Computed values

We ran transition-state theory on PBEsol on a single Cu adatom on two layers of pseudomorphic Ni on Cu(100) (remark: not checked against measurements; the added element's arrangement is assumed; the prefactor is assumed, and may be tenfold off) and found that its rate per path of the adatom exchange mechanism with a surface-layer atom at 25 °C is 1.5e-05 s⁻¹, its rate per path of the adatom exchange mechanism with a surface-layer atom at 100 °C is 0.046 s⁻¹, its rate per path of the adatom exchange mechanism with a surface-layer atom at 250 °C is 450 s⁻¹ and its rate per path of the adatom exchange mechanism with a surface-layer atom at 400 °C is 72000 s⁻¹.